crystal  space group  theory  remark  most imaginary phonon frequency [1/cm]
Bi$_3$IrO$_7$  Cmcm  DFT (r2SCAN)  has imaginary modes  -141